Calculated properties

| Compound | Case | Method | Remark | Shortest Cl–Au_surf bond distance [Å] | Largest Cl(adsorbate)–Au(surface) bond distance [Å] | z − z(top heavy atom of the adsorbate-free surface) [Å] |
|---|---|---|---|---|---|---|
| bare Au(111) | Cl atom (bonded to 3 Au of the surface) of the adsorbed product of the step MoCl5 → MoCl4* + Cl*, coverage 0.86 per nm² | r2SCAN+rVV10 | the real surface's full reconstruction is left out; the product may have lower forms | 2.61 | 2.64 | 1.9 |